Calculated properties

- SiTe2 (space group I-43m): r2SCAN formation energy per atom -0.06 eV/atom
- Lu2GeO5 (space group Pnnm): HSE06 V/N 16.2 Å^3/atom
- ScZr3C3O (space group Amm2): r2SCAN magnetic moment 0.00 μ_B/atom
- Ag8NbP7N16 (space group P-4): r2SCANh calculated energy gap including spin-orbit interaction 2.67 eV, energy relative to competing phases 134 meV atom⁻¹
- SiI3 (space group Pnma), interstitial H: the study of a defect (r2SCAN+rVV10, against HSE06's band edges) formation energy of the defect with the Fermi level at mid-gap, under growth conditions that favour it 2.10 eV
- Li5Ca4MgSiPN8 (space group Pm): PBE0 V/N 11.2 Å^3/atom
- Zn9In(CN2)10 (space group P1): r2SCAN G 23 GPa, elastic modulus 62 GPa
- Sc3V2C4 (space group R-3m): r2SCAN V/N 12.2 Å^3/atom
- Ti3NbC4 (space group Cmmm): r2SCAN E_surf for the lowest-energy termination of the most easily formed face in the C-rich limit 1.53 J m⁻², work function Φ for the most stable facet and termination at the C-rich limit 3.84 eV
- AcNbO4 (space group I-4): r2SCAN+rVV10 G 34 GPa, elastic modulus 92 GPa
- Nb2Sb3S4 (space group Pm): r2SCAN+D4 V/N 23.1 Å^3/atom
- Na3PO3S (space group R3c): HSE06 calculated minimum direct band gap 5.47 eV